Calculated properties

GdRh2P2 (P4/nmm) by r²SCAN (remark: the magnetic order is undecided) => net magnetization 0.00 μB/atom
Na2SnGeSe4 (P2/m) by r2SCAN+rVV10 => net magnetization 0.00 μB/atom
GdTa2Ge2 (I4/mmm) by r²SCAN => net magnetization 1.43 μB/atom
BaLaFe7Co (P-3m1) by r²SCAN (remark: the magnetic order is undecided) => net magnetization 1.94 μB/atom
YFeO2 (R-3m) by r2SCAN+U => net magnetization 0.00 μB/atom
KMnCl3 (Pnma) by GGA-PBE => net magnetization 0.00 μB/atom
NaAg2AlF6 (Fm-3m) by GGA-PBE => net magnetization 0.00 μB/atom
Y2NiRh (Fm-3m) by r²SCAN => net magnetization 0.00 μB/atom
InVCl3 (P63/mmc) by r2SCAN+U+rVV10 => net magnetization 0.00 μB/atom
RbOH·2H2O (I4mm) by GGA-PBEsol => net magnetization 0.00 μB/atom
Cs2TcI4Cl2 (I4/mmm) by r2SCAN+rVV10 => net magnetization 0.00 μB/atom
KCu3PtO6 (R-3m) by r²SCAN (remark: the magnetic order is undecided) => net magnetization 0.18 μB/atom
Mg2Co3Ni (Cmcm) by r²SCAN => net magnetization 0.85 μB/atom
Sb2O3 (Pmn21) by GGA-PBE => net magnetization 0.00 μB/atom
V4Os2BeGa (Pm) by r²SCAN => net magnetization 0.00 μB/atom
K2AgMgF6 (P4/mmm) by r²SCAN => net magnetization 0.00 μB/atom
Zn2BeMnTe4 (I-42m) by r2SCAN+rVV10 => net magnetization 0.00 μB/atom
NaMnO2 (I41/a) by r²SCAN => net magnetization 0.00 μB/atom
EuAgBi (Pnma) by r²SCAN => net magnetization 2.33 μB/atom
RbCaAlF6 (F-43m) by r²SCAN => net magnetization 0.00 μB/atom
Lu4O5S (C2/m) by r²SCAN => net magnetization 0.00 μB/atom
SrNi12Si6 (R-3m) by GGA-PBE => net magnetization 0.00 μB/atom
Ba(N3)2 (I422) by r²SCAN => net magnetization 0.00 μB/atom
Fe2B2O5 (P-1) by r2SCAN+U => net magnetization 0.00 μB/atom